Computed values

amorphous Al2O3 with 7.2 OH groups/nm², surface Al atom (bonded to 5 O, and to F of the adsorbate; 2.1 Å below the adsorbate-free surface's top heavy atom) beside intact adsorbed CH2F2, surface coverage 0.90 nm⁻² by PBEsol ΔSCF on r2SCAN+rVV10 geometries (remark: its lab check passed, but had no case like this; one small patch, and a learned potential made the glass; the surface is metastable, as it has a lower form; its calibration, in a metal, may not carry over) → core-level Al 2p3/2 binding energy (from the vacuum level of the adsorbate-free surface, calibrated to one measured line) 79.81 eV